RPBE predicts that L21 AlNi2Zr has a volume of 15 Å3/atom.